Q: What does LC-ωPBE-D3(BJ)/SMD//B3LYP-D4 with no outer waters give for the aqueous conversion of [Fe(C10H12N2O8)(H2O)]⁻ (pentagonal bipyramidal, sextet, ligand bound by 2 amine N and 4 carboxyl O) to [Fe(C10H12N2O8)]⁻ (octahedral, sextet, ligand bound by 2 amine N and 4 carboxyl O) (balanced by liquid water; ligand, in any protonation state: ethylenediaminetetraacetate) (remark: not checked against measurements; a ligand is largely a radical, so the oxidation state is only formal)?
A: The standard Gibbs energy change at 25 °C is -16.8 kJ/mol.